C6Hf5Ti (C2/m); r2SCAN meta-GGA; adsorption energy of O by r2SCAN: -0.19 eV